With rVV10, we obtain for α-Bi₂SeO₅ (space group Aem2) ((010) biaxial strain, ε = +1.5%) a strain-induced change in total energy of 2.331 meV/atom and an average of the two in-plane principal stresses (tension taken as positive) of 1.477 GPa.
With DFT (PBEsol), we obtain for triclinic Al2 Co1 Pt1 (space group P1) a net magnetization of 0.1 μB per atom.
With AM05, we obtain for tetragonal Cs1 Na2 Se4 Ta1 (space group I4̄2m) a ΔEf of -1.1 eV atom⁻¹.
Calculations on COS (space group R3m) (+2% biaxial strain in the (10-10) plane, other dimensions held) with TASK yield a calculated energy gap of 6.1 eV.
With SevenNet-0 (machine-learned potential), we obtain for Cu3In4 (space group C2/m) a Hill-averaged shear modulus GH of 16.18 GPa, an aggregate Young's modulus Y (VRH) of 44.98 GPa, a VRH Poisson's ratio of 0.390, a longitudinal wave speed cL in a polycrystal of 3.445 km s⁻¹, a transverse sound velocity vt of the polycrystalline aggregate of 1.462 km s⁻¹ and a ΘD (elastic) of 180.2 K.
Calculations on triclinic C₁₈H₄Cl₄As₄S₄ (space group P1̄) ([001] axis strained uniaxially by +1.5%) with r2SCAN+D3(BJ) (remark: doubtful) yield a mh* (harmonic average over directions) of 2.427 m₀.
Calculations on monoclinic C₂H₆Zn (space group P2₁/c) (at 2 GPa) with HSE06+BSE yield an EB of the lowest-lying direct exciton of 1.072 eV, an optical gap (lowest bright exciton) of 4.935 eV and a real part of the complex refractive index at 589 nm with excitonic effects of 1.971.
With hybrid DFT (HSE06), we obtain for rhombohedral Fe1 Hf2 Ni1 O6 (space group R3) a net magnetization of 0.6 μB per atom.
Calculations on monoclinic Cd1 Pb3 Sn2 Te6 (space group C2/m) with hybrid DFT (HSE06) yield a unit cell dimension a of 19.69 Å, a cell length b of 4.520 Å, a unit-cell edge length c of 9.042 Å, a ρ_calc of 7.378 g/cm3, a mean NN distance of 3.141 Å and an interaxial angle β in the conventional cell of 103.7 °.
With DFT (PBEsol), we obtain for orthorhombic Cu3 Mn1 Ni1 Pd4 (space group Fmm2) (at 4 GPa) a net magnetization of 0.5 μB per atom.
With MACE-MPA-0 (machine-learned potential), we obtain for rhombohedral Co2 Rh2 Ru3 (space group R3̄m) (remark: without LO-TO splitting) a highest optical phonon frequency at Γ of 229 cm-1.
Calculations on MgSc3C (space group Cmmm) with MACE-MPA-0 (machine-learned potential) yield an average volume per atom of 20 Å3/atom.
Calculations on tetragonal Ba1 O6 Ta4 (space group P4/mmm) with LAK yield an electronic DOS in a window of about ±0.4 eV centered on the Fermi energy of 0.171 states/eV per atom.
Calculations on orthorhombic Ga1 S2 Sb1 Se1 (space group Cmc2₁) with HSE06+D3(BJ) yield a calculated minimum direct energy gap of 2.309 eV and a median ħω of optical transitions of 5.041 eV.
With DFT (PBEsol), we obtain for tetragonal Ca5 Cd4 Sn1 (space group P4/mmm) a ΔEf of -0.4 eV atom⁻¹.
With WC, we obtain for orthorhombic Ni1 Pt3 Te4 (space group Fmmm) ((001) biaxial strain, ε = +2%) a calculated energy gap of 0.0 eV.